Compound; Case; Method; Remark; (+2/0) charge transition level above the VBM of GaN [eV]
three-N-backbonded Ga dangling bond plus SH near the interface between Si₃N₄ and the polar faces of GaN; at a depth of 0.6 Å in GaN, measured from interface 1 between its Ga face (0001) and Si₃N₄; DFT-r2SCAN; "one site in one model; the glass itself may hold the carrier; a lower structure may be missing; the passivant also bonds to other atoms; a nearby site is lower; a lower state of another sort isn't counted; its depth differs with its charge; the same calculation in HSE06 missed its lab check"; 0.48